{"formula": "Ba2CaRuO6", "sg": "Fm-3m", "xc": "HSE06", "remark": "not the ground state", "calculated bandgap energy [eV]": 0.00}
{"formula": "alpha-PbO2", "sg": "Pbcn, #60", "case": "aluminum dopant on a lead site, 1 of 8 replaced", "xc": "AM05", "net spin magnetization integrated over the cell [Bohr magnetons]": 1.071, "maximum local spin moment [Bohr magnetons]": 0.399}
{"formula": "spinel GeCu2O4", "case": "niobium dopant on a copper site, 1 of 8 replaced", "xc": "SOGGA", "remark": "doubtful", "net spin magnetization integrated over the cell [Bohr magnetons]": 0.372, "maximum local spin moment [Bohr magnetons]": 0.554}
{"formula": "ScNbGe", "sg": "I4/mmm", "case": "neutral Sc vacancy, 30-atom cell", "xc": "HISS", "mean density of states in a window of roughly ±0.4 eV centred on EF [states/eV per atom]": 0.562}
{"formula": "ZnAs2F12", "sg": "P-1, #2", "case": "nanosheet, thickness of 2 layers", "xc": "LDA", "ionization potential (IP) [eV]": 10.57}
{"formula": "Li3SmBi2 (11-20) surface", "sg": "P-3m1, #164", "case": "t_film = 9.4 Å", "xc": "PBEsol", "mean density of states in a window of roughly ±0.2 eV centred on EF [states/eV per atom]": 1.835, "electron spin polarization in an energy window around EF [%]": 80.54, "maximum local spin moment [Bohr magnetons]": 5.610}
{"formula": "NaCaNi4In4", "sg": "P-1", "xc": "HSE06", "isotropic aggregate VS [km s⁻¹]": 2.005, "Debye temperature from elastic constants [K]": 246.2}
{"formula": "ZrGe2Si3N8", "sg": "Imm2, #44", "case": "carbon dopant on a nitrogen site (next to 1 Ge and 3 Si), 1 of 16 replaced", "xc": "SCAN+rVV10", "calculated largest eigenvalue gap in the neighborhood of the Fermi level [eV]": 1.365, "calculated HOMO-LUMO gap [eV]": 0.000}
{"formula": "RuPt2", "sg": "I4/mmm, #139", "case": "neutral hydrogen at an interstitial site, 27-atom simulation cell", "xc": "HISS", "mean density of states in a window of roughly ±0.4 eV centred on EF [states/eV per atom]": 0.787}
{"formula": "LaRuIn4 (001) surface", "sg": "Pmma, #51", "case": "t_film = 22.2 Å", "xc": "N12", "remark": "doubtful: it includes the strain energy of another functional's geometry", "E_surf [J/m^2]": 1.02}
{"formula": "Cr2Si2O7", "sg": "C2/m, #12", "case": "tin dopant on a chromium site, 1 of 6 replaced", "xc": "PBEsol+U", "remark": "not the ground state", "net spin magnetization integrated over the cell [Bohr magnetons]": 14, "maximum local spin moment [Bohr magnetons]": 2.880}
{"formula": "YPt5As", "sg": "P4/mmm, #123", "xc": "r2SCAN", "a [Å]": 4.075, "c-axis lattice parameter [Å]": 7.174}
{"formula": "Hf5Te4", "sg": "I4/m, #87", "case": "indium dopant on a hafnium site (13-fold site), 1 of 15 replaced", "xc": "N12", "remark": "doubtful: it includes the strain energy of another functional's geometry", "substitution energy [eV]": 2.02}
{"formula": "PdIn2", "sg": "Fddd, #70", "xc": "vdW-DF-cx", "mean density of states in a window of roughly ±0.4 eV centred on EF [states/eV per atom]": 0.358}
{"formula": "Y4Bi3", "sg": "I-43d", "case": "Sb substituting for Bi, 1 in 12", "xc": "PBEsol", "mean density of states in a window of roughly ±0.4 eV centred on EF [states/eV per atom]": 0.921}
{"formula": "CaMg5Y4 (110) surface", "sg": "P4/mmm, #123", "case": "t_film = 10.7 Å", "xc": "PBEsol", "E_surf [J/m^2]": 0.95}
{"formula": "LaCrF6 (001) surface", "sg": "Fm-3m, #225", "case": "t_film = 12.6 Å", "xc": "HSE06", "calculated bandgap energy [eV]": 4.85}
{"formula": "PdGeS3", "sg": "Cmc21, #36", "case": "nanosheet, 1-layer slab", "xc": "HSE12", "electron affinity χ [eV]": 4.33}
{"formula": "V2TaNb2C5", "sg": "C2/m, #12", "xc": "PBEsol", "E_f [eV per atom]": -0.56}
{"formula": "Ag3BrI2 (100) surface", "sg": "Imm2, #44", "case": "t_film = 11.3 Å", "xc": "HSE06", "remark": "doubtful: it includes the strain energy of another functional's geometry", "E_surf [J/m^2]": 0.11}
{"formula": "V2WMoS8", "sg": "P-6m2, #187", "case": "neutral tungsten self-interstitial, 36-atom simulation cell", "xc": "PBEsol+DMFT", "maximum dynamically screened moment of a d shell in the paramagnetic state [Bohr magnetons]": 0.472, "maximum equal-time d-shell moment [Bohr magnetons]": 1.829}
{"formula": "CaCO3", "sg": "P-1, #2", "case": "neutral calcium monovacancy, 30-atom simulation cell", "xc": "HSE06", "calculated largest eigenvalue gap in the neighborhood of the Fermi level [eV]": 5.831, "calculated HOMO-LUMO gap [eV]": 0.279, "net spin magnetization integrated over the cell [Bohr magnetons]": 2, "maximum local spin moment [Bohr magnetons]": 0.316}
{"formula": "HfZrNi4", "sg": "F-43m, #216", "case": "neutral nickel monovacancy, 24-atom simulation cell", "xc": "HSE06", "mean density of states in a window of roughly ±0.4 eV centred on EF [states/eV per atom]": 0.557}
{"formula": "Ba2CrF6", "sg": "Cmce, #64", "xc": "HSE06", "average volume per atom [A^3/atom]": 16.0}
{"formula": "CsUAuSe3", "sg": "Cmcm, #63", "xc": "HSE06", "maximum local spin moment [Bohr magnetons]": 1.951}
{"formula": "Te2SeO7", "sg": "Pmn21, #31", "case": "nanosheet, 1-layer slab", "xc": "SevenNet-l3i5+D3(BJ) (machine-learned potential)", "cleavage energy [J/m^2]": 0.70}
{"formula": "PdNi (001) surface", "sg": "C2/m, #12", "case": "t_film = 4.3 Å", "xc": "r2SCAN", "mean density of states in a window of roughly ±0.2 eV centred on EF [states/eV per atom]": 1.194, "electron spin polarization in an energy window around EF [%]": -73.65, "maximum local spin moment [Bohr magnetons]": 0.913}
{"formula": "wolframite-type ScTaO4 (110) surface", "case": "t_film = 11.0 Å", "xc": "LDA", "electron affinity χ [eV]": 3.35}
{"formula": "W3VS4Se4", "sg": "P3m1", "xc": "r2SCAN", "mean density of states in a window of roughly ±0.4 eV centred on EF [states/eV per atom]": 0.105, "electron spin polarization in an energy window around EF [%]": -41.65, "maximum local spin moment [Bohr magnetons]": 0.962}
{"formula": "Pd4Al7Co", "sg": "Fd-3m, #227", "case": "distant dopant pair", "xc": "r2SCAN", "minimum Co–Co separation [Å]": 5.091}
{"formula": "RaZnPF (100) surface", "sg": "P4/nmm, #129", "case": "t_film = 8.3 Å", "xc": "PBEsol", "calculated smallest valence-to-conduction band gap at the same k-point [eV]": 1.075}
{"formula": "La8P3Se5", "sg": "R-3m, #166", "case": "neutral selenium monovacancy (site 1 of 3), 32-atom simulation cell", "xc": "r2SCAN", "mean outward relaxation of the nearest neighbours around the defect [Å]": -0.017, "maximum host-atom displacement [Å]": 0.049}